Calculated properties

1. diamond cubic Si, substitutional nitrogen dopant (NSi), charge -1, atom: Si with 3 Si at 2.32 to 2.33 Å, 3.1 Å from the defect: HSE06 ΔSCF on r²SCAN geometries (remark: such values missed their lab check; one k-point can split like atoms by about 0.3 eV; the frozen core may make Si's shifts 10 to 20% too large) ΔBE(Si 2p) vs. defect-free bulk -1.40 eV
2. (001)Si/SiO2 structure, Si atom (bonded to 1 H at 1.49 Å, 1 O at 1.64 Å and 2 Si at 2.33 Å; 1.2 Å into the Si from the interface) in a stack: HSE06 ΔSCF (remark: atoms' shifts narrowly missed their lab check; one small model of the interface; the frozen core made Si's shifts 12% too large in test molecules) ΔE_B(Si 2p) referenced to the average line position inside the silicon 0.97 eV